First-principles data

PET-MAD-S 1.6 (machine-learned potential) gives KZnP [P$\bar{6}$m2, #187] (on the lattice of RbZnP) a bulk modulus K of 32 GPa. GGA-PBEsol gives RbBrF$_{2}$ [R$\bar{3}$m, #166] (on the lattice of CsBrF2) a bulk modulus K of 6 GPa. GGA-PBEsol gives Ag$_{2}$Al [Cmcm, #63] a bulk modulus K of 116 GPa. r²SCAN predicts that Sn2ZnN [P63/mmc] (on the lattice of Ti2ZnN) has a bulk modulus K of 297 GPa. PET-OMat-S (machine-learned potential) gives NbAlMo$_{6}$ [P4/mmm, #123] a bulk modulus K of 210 GPa. r²SCAN predicts that RuCo$_{4}$Al$_{5}$ [P4/mmm, #123] has a bulk modulus K of 201 GPa. GGA-PBEsol predicts that Nb$_{5}$Cu$_{2}$ [I4/mmm, #139] has a bulk modulus K of 178 GPa. MACE-MPA-0 (machine-learned potential) predicts that CsSrSb [P6$_{3}$/mmc, #194] has a bulk modulus K of 25 GPa. GGA-PBEsol gives Nb3WTi2C6 [P-3m1] a bulk modulus K of 312 GPa. DFT-LDA gives Ti2Au2AlTl [P-4m2] a bulk modulus K of 133 GPa. PET-MAD-S 1.6 (machine-learned potential) gives TiRu$_{8}$ [I4/mmm, #139] a bulk modulus K of 244 GPa. PET-OMat-S (machine-learned potential) gives Ta$_{3}$TiC$_{2}$Pb$_{2}$ [P3m1, #156] a bulk modulus K of 131 GPa.